Calculated properties

Task: estimate the r2SCAN+U+rVV10 result for NiCo3O8 (R-3m) (at a temperature of 600 K).
Answer: phonon frequency at which cumulative κ_lat reaches 50% of the total 129 1/cm and phonon frequency at which cumulative κ_lat reaches 90% of the total 306 1/cm